## AuPd2Te6 in P-31m, trigonal, neutral Te-site vacancy, relative to the pure elements, supercell of 27 atoms
SOGGA11 results
remark: doubtful: it includes the strain energy of another functional's geometry
defect formation energy: 2.21 eV

## ZnRb2AsH in P21/m, monoclinic, neutral Rb-site vacancy (17-fold site), relative to the pure elements, supercell of 30 atoms
LDA results
remark: doubtful: it includes the strain energy of another functional's geometry
defect formation energy: 2.33 eV